First-principles data

* β-Si3N4(0001) with 6.0 NH2 and 6.0 NH per nm², band of the rock of NH2 bonded to Si (3 modes per cell) at the reacting site before the step N-H* + Ru(EtCp)(dmpd) → N-Ru(EtCp)* + Hdmpd (dmpd = 2,4-dimethylpentadienyl), 1.5 nm² cell: r²SCAN+rVV10 (remark: such values missed their lab check in r2SCAN+rVV10) lower end of the band's harmonic frequency range 875 cm^-1, max. harmonic freq. in the band 910 cm^-1, harmonic frequency (E ⊥ surface) 902 cm^-1, ω_harm (E ∥ surface) 876 cm^-1
* solid Ag4(C10H17N2)4 (C10H17N2 has SMILES CC1(C)CC2CC(C)(C)[N-]C2=N1), molecular crystal, space group Fddd, 2 formula units per primitive cell, an ordered model of a disordered crystal: r²SCAN-D4//rev-vdW-DF2 (remark: the same calculation in rev-vdW-DF2 missed its lab check on differences between like compounds; melting and decomposition are ignored; this method overstates metal-organics' vapor pressures, on average over tenfold) log10 of the vapor pressure in Pa at 25 °C -13.1, log10 of the vapor pressure in Pa at 275 °C 2.3, log10 of the vapor pressure in Pa at 325 °C 3.9, log10 of the vapor pressure in Pa at 375 °C 5.1, temperature giving 1 Torr saturation vapor pressure over the solid 542 K
* Ru(cyclo[CH2CHCHCHCHCH]) adsorbed on Ru(0001) precovered with 3.9 CO per nm², surface cell area 1.02 nm²: rev-vdW-DF2 (remark: this method missed its lab check on clean surfaces) E_f [reference phases: Ru(s), CH₄(g), H₂(g)] 5.75 eV
* Si–Si bond-breaking reaction between OH⁻ and SiF₃-Si(GeH₃)₃, a cluster model for SiGe, in water, with 3 extra explicit water molecules and 1 M etchant, via an associative route: LC-ωPBE-D3(BJ)/SMD//B3LYP-D4 (remark: this method missed its lab check) ΔG_TS1 vs. isolated reactants (Si–O bond making plus 2 H transfers, T = 25 °C) 44.7 kJ/mol, free energy of intermediate 1 (adduct) at 25 °C with respect to the separated reactants -66.2 kJ/mol, ΔG of TS2 vs. separated reactants (Si–O formation, 25 °C) -25.5 kJ/mol, G_rel of intermediate 2 (adduct, 25 °C, reference: reactants at infinite separation) -29.4 kJ/mol, relative free energy of TS3 with respect to the isolated reactants (Si-Si bond scission, at 25 °C) 8.7 kJ/mol, Gibbs free energy change ΔG from the free reactants to the 3rd intermediate (bond broken, central atom bearing a new group) at 25 °C -17.9 kJ/mol
* amorphous In-Ga-Zn oxide (In:Ga:Zn = 5:1:3), O atom (bonded to 3 In and 1 Zn; 2.40 Å from the defect) at interstitial H (charge -1; as H on metal; nearest metals In at 1.8 Å, In at 2.0 Å, Zn at 2.5 Å, Zn at 2.7 Å and In at 2.9 Å): HSE06 on r²SCAN geometries (remark: such values missed their lab check; a learned potential made the glass; usually not the lowest form at this charge) ¹⁷O QCC (C_Q) -2.73 MHz
* α-cristobalite SiO₂(101) surface with a single-silanol density of 4.9 nm⁻², reaction O-Fe(C5H5)* + NH3 → O-Fe(NH2)* + CpH (co-reactant's ligand exchange; following O-H* + FeCp2 → O-Fe(C5H5)* + CpH; the grafted Fe is bonded to one O and one OH of the surface), 1.63 nm² surface cell: transition-state theory on RPBE//r²SCAN+rVV10 (remark: r2SCAN+rVV10 missed its lab check on barriers; a lower path may exist) log10 of the rate constant in s⁻¹ from the adsorbed state at 400 °C 3.3
* the aqueous cleavage of the Si-N bond of Si(NH2)(OH)2-NH2 (a cluster model of silicon nitride) by OH⁻ with N(CH3)4⁺, 3 further explicit waters, etchant at 1 mol/L, its parts already together, associative path: ωB97M-V/C-PCM//B3LYP-D4 (remark: this method missed its lab check) G(reactant complex) − G(separated reactants) at 25 °C -6.4 kJ/mol, G(TS1) − G(separated reactants) for Si–O bond formation with H transfer at 25 °C 44.1 kJ/mol, free energy of intermediate 1 (adduct) at 25 °C with respect to the separated reactants 20.5 kJ/mol, Gibbs energy ΔG of transition state 2 (transfer of hydrogen) relative to the infinitely separated reactants at 25 °C 42.2 kJ/mol, G_rel of intermediate 2 (adduct, 25 °C, reference: reactants at infinite separation) 2.7 kJ/mol, G_rel of the 3rd intermediate (adduct, T = 25 °C, zero at isolated reactants) 5.3 kJ/mol
* wurtzite BeO, pair made of fluorine incorporated on the oxygen sublattice and an oxygen monovacancy (FO–VO), most stable geometry for each charge state: HSE06 (remark: not checked against measurements) Ω_rel for q = -1 with E_F at the valence-band maximum 4.4 Å³, ΔV_rel (q = -1, E_F = E_C) -3.6 Å³, biaxial strain coefficient of the formation energy ((001) plane, tensile strain positive) in charge state -1, Fermi energy at the valence-band maximum 45 meV/%, rate of change of the formation energy with uniaxial-stress tensile strain along [100], q = -1, Fermi energy at the valence band edge, lowest value over orientations 16 meV/%, maximum strain derivative of the defect formation energy over orientations, uniaxial tension along [100], charge state -1, Fermi level at the VBM 18 meV/%
* the reaction Ni(iPr-amd)2* → Ni(iPr-amd)* + iPr-amd* on Ni/Si-terminated NiSi(111) precovered with 2.6 Si per nm², 1.54 nm² cell, iPr-amd: N,N'-diisopropylacetamidinate: harmonic transition-state theory on RPBE//rev-vdW-DF2 (remark: the surface itself rearranges; the layer rearranges into a higher form than its reference, and a lower one may exist; the path may rise further; only an estimate, as no saddle converged; may be too fast, as any rise to the separated fragments isn't counted) log10 of the rate constant of the forward reaction in s⁻¹ at 200 °C -3.2, log10 of the rate constant of the forward reaction in s⁻¹ at 300 °C -0.3, log10 of the rate constant of the forward reaction in s⁻¹ at 400 °C 1.7
* InGaZnO₄, oxygen recoil atom, layered, Ga/Zn-ordered structure, axes b < a < c, bonded to 3 In and 1 Zn, 182-atom cell at 0 K, kicked along [-0.12 -1 0.98], 48° from pointing at a bonded neighbour, on a line that passes 0.6 Å from the Ga atom 4.5 Å ahead: r²SCAN molecular dynamics maximum excursion d_max of the primary knock-on atom (PKA) following a recoil of 11.9 eV 2.22 Å, maximum excursion d_max of the primary knock-on atom (PKA) following a recoil of 14.3 eV 2.87 Å, maximum excursion d_max of the primary knock-on atom (PKA) following a recoil of 17.2 eV 4.89 Å
* hexagonal La₂O₃ (space group P-3m1), pair made of nitrogen incorporated on the oxygen sublattice and an oxygen monovacancy (NO–VO), charge 0, spin 1/2, on the O site with 6 La at a mean 2.73 Å and the O site with 4 La at a mean 2.39 Å, about Cs symmetry, nucleus: La with 7 O at 2.35 to 2.75 Å, 3.82 Å from the atom with the most spin, mean of 2 alike: r²SCAN on HSE06 geometries integrated spin magnetization in the atom's Voronoi volume 0.001 electrons
* single adatom of Co on Al(111) with one quarter of its top-layer sites taken by Zn: RPBE (remark: the same calculation in r2SCAN+rVV10 missed its lab check on metal adatoms; the adatom is metastable, as it's lower once it enters or rearranges the surface; functionals disagree on its spin; the added element's arrangement is assumed) E_ads (vs. isolated atom, negative = bound) -3.171 eV
* In₂O₃ in the amorphous state, In atom (bonded to 6 O; to 5 O without the defect; 3.42 Å from the defect) at an O vacancy holding two H (charge +2; as one H on metal and a hydroxyl; the missing O was bonded to 3 In; nearest metals In at 2.2 Å, In at 2.3 Å, In at 2.4 Å, In at 3.2 Å and In at 3.2 Å): r2SCAN (remark: not checked against measurements; a learned potential made the glass; without the cell's charged background, about 0.2 eV higher per unit of positive charge; with the core hole its sign may differ) ΔE_B(In 1s, initial state) with respect to the pristine-film In average -0.25 eV, In 1s binding energy shift without final-state effects, relative to the same atom in the absence of the defect 0.00 eV
* amorphous InGaZnO_x (In/Ga/Zn molar ratio 1/3/2), 12 O atoms (those within 4 Å of the defect) at an O vacancy (charge 0; the missing O was bonded to 2 Ga and 1 Zn; nearest metals Ga at 1.7 Å, Ga at 1.7 Å, Zn at 2.8 Å, Ga at 3.2 Å and Ga at 3.3 Å): r2SCAN (remark: not checked against measurements; a learned potential made the glass) initial-state contribution to the mean oxygen 1s binding-energy shift from the same atoms in the absence of the defect 0.02 eV
* Sn–O bond rupture upon HF₂⁻ attack on the Sn-silicate model compound SnF₃-OSi(OH)₃ in aqueous media, plus 3 explicit H2O, etchant conc. 1 M, route beginning with attachment of the incoming group to the metal: ωB97M-V/SMD//B3LYP-D4 (remark: this method missed its lab check; includes the metal's uptake of water; the metal may hold too few waters; forms with a further bridge, which can be much lower, were left out) electronic energy change on forming the reactant complex from the isolated reactants -217.1 kJ/mol, electronic energy of the first transition state (Sn-F bond formation) relative to the separated reactants -169.6 kJ/mol, electronic energy of INT1 (scissile bond intact, new group other than water bound to the metal) relative to the isolated reactants -234.9 kJ/mol, second-TS electronic energy referenced to the separated reactants, Sn-F forms and H transfer -176.3 kJ/mol, ΔE_elec (separated reactants → Int2, bond intact, new metal-bound group other than H2O) -252.8 kJ/mol, relative electronic energy of TS3 (transfer of 2 H, separated reactants = 0) -241.8 kJ/mol
* transformation of H₃PO₄ + AlCl₂(SbH₂)(H₂O) into P(O)(OH)₂(OAlCl₂(H₂O)) + SbH₃ with H2O as the solvent, un-ionized molecules at 1 M in pure water, without explicit solvation: r²SCAN-D4/SMD//B3LYP-D4 (remark: checked against only a few measurements) ΔG of reaction (25 °C) -118.1 kJ/mol
* bimolecular gas-phase exchange BBr₃ + Al(CH₃)₂Cl → BBr₂Cl + Al(CH₃)₂Br: ωB97X-D3(BJ) length of the reacting B–Br bond in the first reactant 1.89 Å, Mayer bond order in reactant 1 of the B–Br bond involved in the reaction 1.38, Hirshfeld partial charge on the B atom of the first reactant 0.09 e, length of the aluminum–chlorine bond that reacts in the second reactant 2.11 Å, Mayer bond order in reactant 2 of the Al–Cl bond involved in the reaction 1.14, aluminum partial charge in reactant 2 (Hirshfeld scheme) 0.58 e
* (2×1)-O phase on Mo(110), with half a monolayer of O in threefold hollow sites, one impact of a neutral 15 eV Ar atom, incident along the normal, on a line that passes 0.97 Å from Mo 0.1 Å below the top and 1.70 Å from Mo at the top, slab at 0 K: r²SCAN molecular dynamics (remark: not checked against measurements; one trajectory, not a mean) reflected Ar kinetic energy 5.19 eV, scattered Ar energy normalized to its incident energy 34.6 %, angle of emergence of the backscattered Ar from the normal 26 deg, scattering angle θ of reflected argon (from the direction of incidence) 154 deg
* polar orthorhombic (Pca21) ZrO2 with In on 6.25% of the cation sites and compensating vacancies on 1.56% of the O sites, (001) film at -2% biaxial strain, one quasi-random Zr30In2O63 cell, uniform polarization reversal with the polar and spacer layers swapping roles: r²SCAN+rVV10 mean anion shift relative to the cation sublattice 0.570 Å, effective anion charge averaged over the switching path -2.04 e
* amorphous InGaZnO_x (In/Ga/Zn molar ratio 2/1/2), O atom (bonded to 3 In and 1 Ga; 3.93 Å from the defect) at interstitial H (charge -1; as a hydroxyl; nearest metals Zn at 2.6 Å, Zn at 2.7 Å, In at 2.7 Å, Ga at 3.0 Å and Zn at 3.2 Å): r2SCAN (remark: not checked against measurements; a learned potential made the glass; it may ionize in a larger cell; metals trap two of the electrons, and in HSE06 such forms are almost never as stable as charge +1; includes a lasting rearrangement of the glass; without the cell's charged background, about 0.2 eV higher per unit of positive charge; with the core hole its sign may differ) ΔE_B(O 1s, initial state) with respect to the pristine-film O average -0.07 eV, O 1s binding energy shift without final-state effects, relative to the same atom in the absence of the defect -0.12 eV
* monoclinic HfO₂ (space group P2₁/c), pair made of silicon incorporated on the hafnium sublattice and silicon incorporated on the hafnium sublattice (SiHf–SiHf), defect charge +1, C1 point symmetry: r2SCAN mean Si–O distance (3 O neighbours) at the defect Si with the shorter distance to its nearest O, 96-site cell, 1 k-point 1.659 Å, mean distance from Si to 4 O neighbours for the defect's Si with the longer distance to its nearest O, 96-site cell, one k-point 1.744 Å, total magnetic moment (spin contribution) 1 μB
* amorphous InGaZnO_x (In/Ga/Zn molar ratio 1/4/1), O atom (bonded to 1 In and 2 Ga; 2.74 Å from the defect) at interstitial H (charge -1; as H on metal; nearest metals Ga at 1.7 Å, Ga at 1.8 Å, Ga at 2.7 Å, Ga at 2.9 Å and Zn at 3.2 Å): r2SCAN (remark: such values missed their lab check; a learned potential made the glass; usually not the lowest form at this charge) ¹⁷O QCC (C_Q) 5.61 MHz, EFG tensor asymmetry 0.37
* the reaction Ir(CH2CHCH2)(CO)3* → Ir(CH2CCH2)(CO)3* + H* on Ir(211) precovered with 5.5 H per nm², 1.82 nm² cell: rev-vdW-DF2 (remark: this method missed its lab check on clean surfaces' barriers; an adsorbed state may be short-lived; it may split as it lands) E_a from the adsorbed reactant 0.25 eV
* bare (100) face of TiN, N atom (in C9H24N3Zr; bonded to 2 C and Zr, and to Ti of the surface; one of 2 alike) of the adsorbed product of the step Zr(NEtMe)4 → Zr(NEtMe)3* + NEtMe*, adsorbed at a surface density of 0.86 × 10¹⁴ per cm²: r²SCAN ΔSCF on r²SCAN+rVV10 geometries (remark: not checked against measurements; the product may have lower forms; the hole is probably overscreened in this small cell) core-level N 1s binding-energy shift (relative to N bonded to 2 C and Zr in gaseous Zr(NEtMe)4, after adding the adsorbate-free surface's work function) -0.86 eV, final-state (screening) part of the N 1s shift (relative to N bonded to 2 C and Zr in gaseous Zr(NEtMe)4, after adding the adsorbate-free surface's work function) -1.86 eV
* Ga substituting for Ta in amorphous Ta₅₀C₂₅N₂₅, avg. over sites: r2SCAN (remark: not checked against measurements; a learned potential made the glass; only 2 sites gave a value; sites were chosen for an easy hop of the host's atom) activation barrier for a jump into an adjacent vacant Ta site 0.34 eV
* beta-Ga₂O₃ (space group C2/m), sulfur incorporated on the oxygen sublattice (SO), O site (3 × Ga, 1.84–1.94 Å), q = +4: r2SCAN (remark: such values missed their lab check, which had only other elements; metastable, as the same atoms form a lower defect) initial-state Ga 2p BE shift vs. pristine bulk (one atom, 2.2 Å from defect center) 2.31 eV, initial-state Ga 2p BE shift vs. pristine bulk (one atom, 2.3 Å from defect center) 1.99 eV, initial-state Ga 2p BE shift vs. pristine bulk (one atom, 2.9 Å from defect center) 1.66 eV, initial-state Ga 2p BE shift vs. pristine bulk (one atom, 3.1 Å from defect center) 1.72 eV, initial-state Ga 2p BE shift vs. pristine bulk (one atom, 3.3 Å from defect center) 1.62 eV
* gaseous PtCl2(CO), name: carbonyldichloroplatinum: binary-encounter-Bethe (BEB) theory on G0W0 levels//ωB97X-D3(BJ) (remark: not checked against measurements) total electron-impact ionization cross section at 10 eV 0.00356 Å², total electron-impact ionization cross section at 12 eV 0.475 Å², total electron-impact ionization cross section at 15 eV 2.45 Å², total electron-impact ionization cross section at 20 eV 5.89 Å², total electron-impact ionization cross section at 30 eV 10.8 Å², total electron-impact ionization cross section at 50 eV 14.7 Å²
* adsorbed SiICH₃ splitting into adsorbed CH₃ and SiI on tetragonal MoSi₂(110) with Mo/Si termination: harmonic transition-state theory on optB88-vdW//rev-vdW-DF2 (remark: the same calculation in rev-vdW-DF2 missed its lab check on barriers) log10 of the rate constant of the forward reaction in s⁻¹ at 200 °C -5.4, log10 of the rate constant of the forward reaction in s⁻¹ at 300 °C -2.2, log10 of the rate constant of the forward reaction in s⁻¹ at 400 °C 0.0, log10 of the reverse rate constant in s⁻¹ at 300 °C, per site at unit coverages 1.4
* otherwise H-covered Si(110), band of the bend of SiH bonded to three Si (4 modes per cell) beside the reacting site before the step AsH3(g) → AsH2* + H* (at two bonded surface atoms (bare Si and bare Si)), 1.3 nm² cell: r²SCAN+rVV10 intensity-weighted centroid of the harmonic frequencies 626 cm^-1, harmonic frequency of the deuterated isotopologue (D replacing H) 468 cm^-1
* ScAl7N8 (space group Cm), interstitial Pd, an ordered alloy: r²SCAN with HSE06 band edges (remark: a lower state may be missing; less sure for a partly filled d or f shell; an unsure finite-size correction; the carriers may be the host's own; a charge may not be stable; the host's gap may be too narrow) (3+/4+) thermodynamic transition level above the valence band edge 0.53 eV, (3+/4+) thermodynamic transition level below the conduction band edge 4.81 eV
* 4H-SiC, pair made of boron incorporated on the carbon sublattice and phosphorus incorporated on the carbon sublattice (BC–PC), 4H polytype, charge +1, spin 1/2, on the quasi-cubic site of C and the quasi-cubic site of C, about C1 symmetry, nucleus: Si with 3 C at 1.88 to 1.89 Å and 1 B at 1.94 Å, 1.94 Å from the atom with the most spin, mean of 2 alike: r²SCAN on HSE06 geometries integrated spin magnetization in the atom's Voronoi volume 0.002 electrons
* CoSi₂ (space group Fm-3m), Pᵢ migration, P on the Co sublattice in equilibrium, displaced Co ejected, ambient 1 bar PH₃ plus 1 bar H₂, dilute-limit, compound formation neglected: PBEsol + harmonic transition-state theory on rescaled r²SCAN geometries and vibrations (remark: not checked against measurements; reaching this path from the most stable site may cost more) log₁₀[Φ/(atoms m⁻¹ s⁻¹)] at 100 °C -23.0, log₁₀[Φ/(atoms m⁻¹ s⁻¹)] at 400 °C -2.3, log₁₀[Φ/(atoms m⁻¹ s⁻¹)] at 800 °C 7.4